First-principles data

When wurtzite-structure GaN with 8.33% of its cation sites occupied by Y (film orientation (0001), -3% biaxial strain, single quasi-random Ga44Y4N48 supercell, lowest unconstrained path located for switching 48 formula units) is calculated with PBEsol (remark: not checked against measurements), the ferroelectric switching energy barrier is 102.5 meV per formula unit.
When wurtzite-structure Ga0.75Sc0.25N with 50% of its cation sites occupied by Al (zero stress, one Al24Sc12Ga12N48 SQS supercell, best unconstrained minimum-energy path found for switching 48 f.u.) is calculated with r²SCAN (remark: not checked against measurements), the ferroelectric switching energy barrier is 78.0 meV per formula unit.